1. Al4 Fe3 Mn2 [C2/m]: DFT (r2SCAN) formation energy -0.2 eV/atom
2. As2 S2 Se1 [P2_1/c]: r²SCAN+rVV10 formation energy -0.2 eV/atom
3. Mo17 N36 Os1 [Cm]: DFT (r2SCAN) formation energy -0.3 eV/atom
4. ThPt2Zn4 [I4/mmm]: DFT (r2SCAN) formation energy -0.5 eV/atom
5. BaMg31Ru32P32 [Cm], no spin: DFT (r2SCAN) formation energy -0.7 eV/atom
6. Sn2 Te3 [R-3m]: DFT (r2SCAN) formation energy -0.2 eV/atom
7. Sb3 Sn1 Zr5 [P6_3/mcm]: DFT (r2SCAN) formation energy -0.8 eV/atom
8. Ga4 Pb1 Sb2 Te1 [I-42m]: r²SCAN+rVV10 formation energy -0.1 eV/atom
9. Mo1 O16 P4 Y3 [P1]: DFT (r2SCAN) formation energy -2.9 eV/atom
10. Ge1 S4 Sb2 [R-3m]: HSE06+D3 formation energy -0.2 eV/atom
11. La2 O4 Zn1 [Pnma]: HSEsol formation energy -3.0 eV/atom
12. Ti3Mo2Si3 [Amm2]: DFT (r2SCAN) formation energy -0.6 eV/atom